When a C–C defect pair (C_O–C_Si) in alpha-quartz SiO₂ (lowest-energy configuration for each charge state) is calculated with DD-r2SCAN (remark: depends on the cell's size; not checked against measurements), the pressure coefficient of the transition level's height above the valence band (+1/0) is 99 meV/GPa and the pressure coefficient of the transition level's depth below the conduction band (+1/0) is 30 meV/GPa.